First-principles data

Pu2Br3F2 (C2/m, monoclinic)
functional: r2SCAN+rVV10
m(Pu): 4.78 μ_B

FeCo6Ge3 (P21/m)
functional: r2SCAN meta-GGA
m(Fe): 3.14 μ_B

CuCoV2O7 (P1)
functional: r2SCAN+U
m(Cu): -0.65 μ_B
m(Co): 2.54 μ_B

EuCoOS (P6_3mc, hexagonal)
functional: r2SCAN meta-GGA
m(Eu): 6.42 μ_B
m(Co): -2.12 μ_B
m(O): -0.19 μ_B
m(S): -0.14 μ_B

Ti3Nb3Si2 (R32, rhombohedral)
functional: r2SCAN meta-GGA
m(Ti): 0.21 μ_B

Ag3UCl2F6 (C2/m, monoclinic)
functional: r2SCAN+U
m(U): 0.88 μ_B

epsilon-diiron carbide (P-31m, trigonal)
functional: r2SCAN meta-GGA
m(Fe): 1.99 μ_B

SrVF6 (P-1, triclinic)
functional: r2SCAN+U
m(V): 0.77 μ_B

CrIrPt2 (P4/mmm, tetragonal)
functional: r2SCAN meta-GGA
m(Cr): 2.86 μ_B
m(Ir): -0.26 μ_B
m(Pt): -0.06 μ_B

Y2TiAlN (P4/mmm, tetragonal)
functional: r2SCAN meta-GGA
m(Y): 0.07 μ_B
m(Ti): 0.80 μ_B
m(Al): -0.08 μ_B
m(N): -0.08 μ_B

TiVO4 (Pmn2_1, orthorhombic)
functional: r2SCAN+U
m(V): 0.75 μ_B